Simulation summary

crystal; symmetry; case; method; remark; result
SiGe:Al (F-43m, N_Al = 3.7×10²⁰ cm⁻³, 1.56% of Ge sites); -; neutral dopants arranged periodically in an ordered alloy, fixed undoped r2SCAN cell, without spin-orbit interaction; LAK on r2SCAN geometries; the same calculation in HSE06 missed its lab check; "computed E_g(charged) − E_g(neutral) for the undoped host with as many holes in jellium 0.007 eV; hole optical mass in the jellium-doped pure host at equal carrier density 0.314 m₀; unscreened plasma energy of the undoped host at the same hole concentration with a jellium background 1.27 eV"
HfO2/SiO2/(001) Si heterostructure; -; "O atom (bonded to 2 Si at 1.63 to 1.64 Å with an angle of 136°; 2.5 Å from the defect's centre; 0.6 Å into the amorphous SiO2 from the Si/SiO2 interface at the channel's upper face) at interstitial H (charge +1; 1.3 Å into the amorphous SiO2 from the Si/SiO2 interface at the channel's upper face) in a stack"; HSE06; one small model of the interface; IAO atomic charge of oxygen in the electronic ground state -0.92 e
InGaZnO4; P2/m, #10; osmium incorporated on the gallium sublattice, cation-ordered phase, lowest-total-energy configuration at each defect charge; DD-r2SCAN; "the spin is unsure; not checked against measurements"; "lowest principal value of the force dipole tensor at defect charge q = +1, Fermi level at the top of the valence band (positive when it dilates the crystal) 5.5 eV; elastic dipole tensor, middle principal component, q = +1, E_F at VBM, positive if the defect expands the lattice 5.7 eV; maximum eigenvalue of the elastic dipole tensor P_ij for q = +1 and E_F = E_VBM (positive = expansive) 10.7 eV"
H-precovered Si(001)-(2×1), reaction site excepted, with one Sb atom in the subsurface directly under the site; -; reaction SiH2Cl2(g) → SiH2Cl* + Cl* (dissociative adsorption) at the two atoms of one dimer (bare Si and bare Si), surface supercell of 2.36 nm²; transition-state theory on HSE06-D3(BJ)//r2SCAN+rVV10; r2SCAN+rVV10 missed its lab check on barriers; "log k (base 10, s⁻¹) referenced to the adsorbed state, T = 800 °C 10.1; log k (base 10, s⁻¹) referenced to the adsorbed state, T = 1000 °C 10.4"
single W adatom on a pseudomorphic Au monolayer on W(110); -; -; transition-state theory on RPBE with r2SCAN+rVV10's prefactor; "not checked against measurements; the adatom is metastable, as it's lower once it enters or rearranges the surface; functionals disagree on its spin; the added element's arrangement is assumed; the prefactor is assumed, and may be tenfold off"; "single-path rate of place exchange between adatom and surface atom at 25 °C 1.2e+10 s⁻¹; single-path rate of place exchange between adatom and surface atom at 100 °C 3.4e+10 s⁻¹"
RuAl; Pm-3m, #221; platinum incorporated on the ruthenium sublattice; PBEsol + defect scattering theory; not checked against measurements; specific residual resistivity (dilute limit) 1.30 μΩ cm per at.%
the aqueous cleavage of the B-N bond of B(OH)2-NHSiH3 (a cluster model of SiBN) by HF; -; 3 further explicit waters, etchant at 1 mol/L, an alternative to the lowest path found, associative path; ωB97M-V/C-PCM//B3LYP-D4; this method missed its lab check; ΔG‡(25 °C, largest rise from reactants or any earlier minimum) 84.7 kJ/mol
the gas-phase dissociative ionization e⁻ + VH2 → VH⁺ + H + 2 e⁻; -; -; CCSD(T)//ωB97X-D3(BJ); not checked against measurements; thermochemical threshold at 0 K 9.50 eV
gas-phase dissociative electron attachment e⁻ + ZnH(NHtBu) → Zn(NHtBu) + H⁻; -; -; B2GP-PLYP-D3(BJ)//ωB97X-D3(BJ); not checked against measurements; thermochemical threshold at 0 K 2.89 eV
atomic H adlayer on the Ni/Si-terminated NiSi(010) surface (b < a < c); -; A = 1.16 nm²; RPBE//rev-vdW-DF2; not checked against measurements; "mean formation energy per adsorbate at 0.9 per nm², against H2(g) -0.33 eV; mean formation energy per adsorbate at 3.5 per nm², against H2(g) -0.35 eV; mean formation energy per adsorbate at 6.9 per nm², against H2(g) -0.36 eV; mean formation energy per adsorbate at 10.4 per nm², against H2(g) -0.24 eV; mean formation energy per adsorbate at 13.9 per nm², against H2(g) -0.16 eV; mean formation energy per adsorbate at 17.3 per nm², against H2(g) -0.04 eV"
dissociative (e,2e) reaction of gas-phase HfF3Cl leading to neutral HfF2Cl and the F⁺ ion; -; -; ωB97M-V//ωB97X-D3(BJ); not checked against measurements; thermochemical threshold at 0 K 24.34 eV
pristine NiAl(110); -; C atom (bonded to 3 H and N) of intact adsorbed HNEtMe, surface coverage 1.08 nm⁻²; PBEsol ΔSCF on r2SCAN+rVV10 geometries; "its lab check passed, but had no case like this; the hole is probably overscreened in this small cell"; C 1s BE (vs. E_F, one-point calibration to experiment) 285.96 eV
the reaction CoCl2* → CoCl* + Cl* on Co(0001); -; -; harmonic transition-state theory on rev-vdW-DF2; "this method missed its lab check on barriers; it probably has a faster way to split"; "log₁₀ of the forward rate constant k_f (s⁻¹) at 200 °C 10.1; log₁₀ of the forward rate constant k_f (s⁻¹) at 300 °C 10.5; log₁₀ of the forward rate constant k_f (s⁻¹) at 400 °C 10.9; log10 of the reverse reaction rate per site in s⁻¹ at unit coverages and 300 °C 10.8; log10 of the reactive sticking coefficient at 300 °C 0.0"
bare Cu(111) surface; -; "reaction [C4H9S]* + Hf(OtBu)4 → OtBu* + [C4H9S]Hf(OtBu)3* (Hf(OtBu)4 = tetrakis(tert-butoxo)hafnium) at a full inhibitor layer of butanethiol (bound by BuSH → C4H9S* + ½ H2; 6.1 per nm²), less one molecule per cell,, 10 Pa gas pressure, 1.48 nm² cell"; transition-state theory on rev-vdW-DF2//r2SCAN+rVV10; "not checked against measurements; a higher saddle may lie on the way; a surface atom is drawn up, over an unknown barrier; an inhibitor lifts off the surface, over an unknown barrier; an unconfirmed saddle; with estimated vibrations"; log10[k(250 °C)/s⁻¹] for the adsorbed precursor state reacting -12.1
an extra Ru atom in amorphous Zr41Si11N48; -; relaxed from the largest voids, mean over sites; r²SCAN; "this method missed its lab check; a learned potential made the glass; single hops understate the barrier to diffusion"; "smallest single-jump activation barrier 1.16 eV; dissolution energy at the saddle point of the lowest-barrier hop, relative to bulk Ru 1.58 eV"
polar orthorhombic (Pca21) Hf0.5Zr0.5O2 with Ba on 3.12% of the cation sites and compensating vacancies on 1.56% of the O sites; -; (111) film at -3% biaxial strain, one quasi-random Zr16Hf15BaO63 cell, single domain, axis 1 the long one and 3 along the polarization as counted from fluorite; r2SCAN+rVV10; not checked against measurements; "stiffness matrix element C44 93 GPa; stiffness matrix element C55 100 GPa; stiffness matrix element C66 130 GPa"
the gas-phase dissociative electron attachment e⁻ + SeCl(NEtMe) → Se(NEtMe)⁻ + Cl; -; -; B2GP-PLYP-D3(BJ)//ωB97X-D3(BJ); not checked against measurements; thermochemical threshold at 0 K 1.09 eV
amorphous In-Zn-O with In:Zn = 1:3; -; O atom (bonded to 4 In at 2.12 to 2.63 Å), pristine, quenched model 3; HSE06 on r2SCAN geometries; "such values missed their lab check; a learned potential made the glass; the sign means little, as η is near 1"; C_Q(¹⁷O) 3.56 MHz
otherwise clean GaAs(110); -; "reaction AsH2* → AsH* + H* (decomposition of an adsorbed fragment; the group's H moves to a surface As atom that is three or more bonds from its site, and its As atom bonds to a surface As atom that is three or more bonds from its site) at two bonded surface atoms (Ga-AsH2 and As-H), 1.35 nm² cell"; transition-state theory on HSE06-D3(BJ)//r2SCAN+rVV10; "r2SCAN+rVV10 missed its lab check on barriers; a lower path may exist"; "lg(k/s⁻¹) at 400 °C 0.1; lg(k/s⁻¹) at 550 °C 2.4; lg(k/s⁻¹) at 700 °C 4.0"
amorphous Ga-Zn-O with Ga:Zn = 2:1; -; "O atom (bonded to 3 Ga; 2.85 Å from the defect) at an O vacancy holding two H (charge 0; as two H on metals; the missing O was bonded to 3 Ga; nearest metals Ga at 1.9 Å, Ga at 2.0 Å, Ga at 2.4 Å, Ga at 3.3 Å and Ga at 3.4 Å)"; LAK on r2SCAN geometries; "such values missed their lab check; a learned potential made the glass"; C_Q(¹⁷O) 5.53 MHz
bare Mo(110) surface; -; (cyclopentadienyl)tris(dimethylamido)hafnium adsorbed, supercell area of 1.12 nm²; r2SCAN+rVV10; -; "adsorption-induced dipole moment per cell, positive if its positive end points away from the surface 1.03 e Å; work function change upon adsorption -1.71 eV; ΔZPE for adsorption 0.01 eV; harmonic entropy change of adsorption, ΔS_ads(250 °C, 1 bar) -296 J/(mol K)"
In_Co defect 3.0 Å beneath the Co/Si-terminated (100) surface of CoSi; -; -; RPBE on rescaled rev-vdW-DF2 geometries; "the same calculation in rev-vdW-DF2 missed its lab check on pure metals; metastable, as a structure with a displaced host atom lies over 1 eV lower"; E_segr from a like site at 4.3 Å depth to this site (negative if exothermic) -0.61 eV
gaseous SiH(SH); -; name: hydrido(sulfanyl)silicon; B2GP-PLYP-D3(BJ)//ωB97X-D3(BJ); not checked against measurements; "vertical ionization energy 9.08 eV; adiabatic ionisation energy 8.69 eV; vertical electron affinity 0.56 eV; adiabatic electron affinity E_ea 0.76 eV; anion vertical detachment energy 0.84 eV"
Zr(CH3)Cp adsorbed on Si-terminated ZrSi2(021) (axes c < a < b); -; -; r2SCAN+rVV10//rev-vdW-DF2; the same calculation in rev-vdW-DF2 missed its lab check; ΔE_f (vs. Zr(s), CH4(g), H2(g)) 3.98 eV